Computed values

Task: estimate the r²SCAN result for an O vacancy in amorphous In-Ga-Zn oxide (In:Ga:Zn = 3:2:1) (174-atom sample no. 8) (remark: a learned potential made the glass; not checked against measurements; the RPA puts such levels lower in energy).
Answer: (+2/0) charge transition level below the conduction band minimum, between the most stable site of each charge state -0.14 eV

Q: What does r²SCAN+rVV10 give for a surface O atom (bonded to 3 Al, and to W of the adsorbate; 0.1 Å above the adsorbate-free surface's top heavy atom) beside intact adsorbed W(NtBu)2(NMe2)2 on bare alpha-Al$_{2}$O$_{3}$ (0001) (at a coverage of 0.73/nm²)?
A: The shortest O-Al bond distance is 1.78 Å, the largest bond length d(O–Al) is 2.13 Å and the length of the O-W bond to the adsorbed species is 2.40 Å.

Q: What does ωB97X-D3(BJ) give for the reactant adduct in the vapor-phase protolysis step WF$_{6}$ + N$_{2}$H$_{4}$ → W(NH$_{2}$NH)F$_{5}$ + HF (singlet state)?
A: The W–F distance (bond broken in the reaction) is 1.88 Å, the Mayer bond order of the W–F bond broken in the reaction is 0.99, the H–N distance (bond broken in the reaction) is 1.02 Å, the Mayer bond order of the H–N bond broken in the reaction is 0.94, the r(W–N) for the bond made in the reaction is 2.28 Å and the MBO(W–N) for the bond formed during the reaction is 0.62.

Q: What does scalar-relativistic MP2 give for the isolated neutral Br–Hf diatomic system (lowest electronic state found, head-on collision, vs. center-of-mass energy) (remark: not checked against measurements; lacks spin-orbit coupling, which matters here)?
A: The r$_{min}$ at 3 eV is 1.788 Å, the r$_{min}$ at 10 eV is 1.641 Å, the r$_{min}$ at 30 eV is 1.435 Å and the r$_{min}$ at 100 eV is 1.161 Å.

Task: estimate the r²SCAN with semicore states result for a Ga atom (bonded to 4 O at 1.80 to 1.89 Å) in amorphous In-Ga-Zn oxide (In:Ga:Zn = 1:3:2) (defect-free, quenched sample 3) (remark: such values missed their lab check; a learned potential made the glass).
Answer: quadrupole interaction constant C_Q of the ⁷¹Ga nucleus 24.0 MHz

Q: What does CCSD(T)//ωB97X-D3(BJ) give for the loss of NH$_{2}$ from WO(NH$_{2}$) to give WO in the gas phase (remark: not checked against measurements; a ground state's spin is unsure)?
A: The bond dissociation energy at 0 K is 3.76 eV.

Task: estimate the rev-vdW-DF2//r²SCAN+rVV10 result for the reaction SiH4(g) → SiH3* + H* (dissociative adsorption) at the two atoms of one dimer (bare Si and bare Si) on clean Ge(001)-(2×1) surface with Si as the topmost atomic layer (lateral cell area of 2.56 nm²) (remark: r2SCAN+rVV10 missed its lab check on barriers).
Answer: barrier height referenced to the adsorbed state 0.27 eV, ΔE$_{TS}$ with reactants at infinite separation as reference -0.03 eV, backward reaction barrier 1.89 eV and effective energy barrier (largest climb from any state to any later state on the path) 0.27 eV

Task: estimate the r²SCAN+rVV10 result for one Xe atom in amorphous C$_{96}$H$_{54}$ (a-C:H, [H] = 36 at.%) (solute at rest in its lowest-energy site in one amorphous cell, centred 2.33 Å from the nearest atom of the solute-free host, minimum solute–host separation r(Xe–H) = 2.45 Å) (remark: the glass is a bond-switching model).
Answer: ω$_{harm}$ of the guest (highest mode, fixed host) 130 cm-1, 2nd highest harmonic frequency of the guest (host atoms fixed) 100 cm-1 and 3rd highest harmonic eigenfrequency of the guest with the glass immobilised 80 cm-1

Task: estimate the PBEsol on r²SCAN+rVV10 geometries result for anatase-type TiO$_{2}$ with Ti-site co-doping by 1 In and 1 V per 8 formula units (lowest arrangement found, stress-free, space group Cmm2, the ideal anatase cell's axes a ≤ b) (remark: this method missed its lab check).
Answer: high-frequency dielectric constant along a 6.76, electronic dielectric constant ε$_{∞}$ along b 6.38 and optical dielectric constant along the c axis 5.79

Task: estimate the TASK on r²SCAN+rVV10 geometries result for a shorted thin-film capacitor of wurtzite-structured Al$_{0.67}$Sc$_{0.33}$N(0001) with Ti-terminated TiN(111) as top and bottom electrodes (8 cation planes thick, ordered alloy with zigzag chains of the rarer cation, rock-salt TiN strained to fit the film, abrupt single-domain model, with 2/3 N added for each outermost cation at its top interface, at the bottom electrode) (remark: the same calculation in r2SCAN+rVV10 missed its lab check; the electrode is strained by up to 5.6%; an electrode reconstructed; includes any change in the interface's bonding).
Answer: change in electron Schottky barrier height on polarization reversal (P away from minus toward the electrode) -1.21 eV

Task: estimate the PBE0-D3(BJ) result for the gas-phase reaction Pt(MeCp)(CH3)3 → Pt(CH3)2 + cyclo[C(CH3)CHCH(CH3)CHCH] (remark: not checked against measurements).
Answer: ΔH_298K of reaction 142.6 kJ mol⁻¹ and entropy of reaction at 298 K and 1 bar 184 J/(mol K)

Q: What does transition-state theory on optB88-vdW//r²SCAN+rVV10 give for the reaction O-H* + Hf(NMe2)4 → O-Hf(NMe2)3* + HNMe2 (Hf(NMe2)4 = tetrakis(dimethylamido)hafnium) at a full inhibitor layer of bis(dimethylamino)dimethylsilane (bound by SiMe2(NMe2)2 + H* → SiC4H12N* + C2H7N; 2.0 per nm²) on β-Si3N4(0001) with 6.0 OH and 6.0 NH per nm² (1.50 nm² cell, gas at 10 Pa) (remark: not checked against measurements; a higher saddle may lie on the way; from a constrained structure, not a true saddle; the separated products may be too high; the slab has a lower form; with estimated vibrations)?
A: The log10(r$_{net}$ / s⁻¹) per site at 150 °C, competing reactions neglected is -21.8, the log10(r$_{net}$ / s⁻¹) per site at 250 °C, competing reactions neglected is -18.2 and the log10(r$_{net}$ / s⁻¹) per site at 350 °C, competing reactions neglected is -15.7.